When Bi substituting for Si (next to 2 C) in Si4CGe3 [Amm2] (1 in 16) is calculated with PBE, the ΔE$_{sub}$ is -0.5 eV. When the point defect Sb$_\text{Cd}$ (site 3 of 3) in trigonal ZnCdTe$_2$ [P3m1] (site fraction 1/12) is calculated with PBE+D3 (remark: doubtful: it includes the strain energy of another functional's geometry), the ΔE$_{sub}$ is 2.3 eV. We ran PBEsol on the point defect Bi$_\text{Ge}$ (site 1 of 5) in monoclinic Ge$_5$SiN$_8$ [Pm] (site fraction 1/10) (remark: doubtful) and found that its ΔE$_{sub}$ is 4.7 eV. When a Cd-for-Mg substitution in MgZnSnGeO6 [No. 146] (1 in 4) is calculated with PW91 (remark: doubtful: it includes the strain energy of another functional's geometry), the ΔE$_{sub}$ is 3.7 eV. We ran PBEsol on the point defect C$_\text{N}$ (site 2 of 3) in trigonal Al$_5$GaN$_6$ [P31m] (site fraction 1/18) and found that its ΔE$_{sub}$ is 4.9 eV. We ran WC on Sb substituting for Ge in GeSiO4 [P-421m] (1 in 4) (remark: doubtful: it includes the strain energy of another functional's geometry) and found that its ΔE$_{sub}$ is 3.4 eV. When the point defect Nb$_\text{Ta}$ in monoclinic lutetium tantalate (LuTaO$_4$) [P2/c] (site fraction 1/4) is calculated with MACE-MPA-0 (machine-learned potential), the ΔE$_{sub}$ is 1.1 eV. When Cd substituting for Ga in GaAl3As2SbP [Pm] (1 in 4) is calculated with PBE+D3(BJ) (remark: doubtful: it includes the strain energy of another functional's geometry), the ΔE$_{sub}$ is 1.0 eV. When Sn substituting for Al in wurtzite AlN [P63mc] (1 in 24) is calculated with PBE+D3(BJ) (remark: doubtful: it includes the strain energy of another functional's geometry), the ΔE$_{sub}$ is 5.4 eV. We ran SevenNet-0 (machine-learned potential) on Cl substituting for O in rutile TiO2 [P42/mnm] (1 in 16) and found that its ΔE$_{sub}$ is 2.5 eV. We ran PBEsol on the point defect Cd$_\text{In}$ (site 2 of 2) in orthorhombic GaIn$_3$P$_4$ [Amm2] (site fraction 1/12) and found that its ΔE$_{sub}$ is 1.0 eV. When As substituting for Se (next to 3 W) in WMoSe2S2 [P3m1] (1 in 8) is calculated with PBE (remark: doubtful: it includes the strain energy of another functional's geometry), the ΔE$_{sub}$ is 1.5 eV. We ran PBEsol on the point defect N$_\text{O}$ (site 1 of 2) in rhombohedral Al$_3$ScO$_6$ [R3] (site fraction 1/24) and found that its ΔE$_{sub}$ is 5.4 eV. When the point defect Si$_\text{C}$ in rhombohedral Zr$_2$CN [R-3m] (site fraction 1/8) is calculated with r²SCAN+SOC (remark: doubtful: it includes the strain energy of another functional's geometry), the ΔE$_{sub}$ is 3.5 eV. We ran vdW-DF-C09 on the point defect P$_\text{S}$ (site 1 of 3) in trigonal Pt$_4$S$_3$Se$_5$ [P3m1] (site fraction 1/9) (remark: doubtful: it includes the strain energy of another functional's geometry) and found that its ΔE$_{sub}$ is 0.2 eV. We ran PBEsol on the point defect C$_\text{Ge}$ in monoclinic germanium monotelluride (GeTe) [Cm] (-1.5% biaxial strain in the (11-20) plane, 1/16 doping) and found that its ΔE$_{sub}$ is 4.1 eV.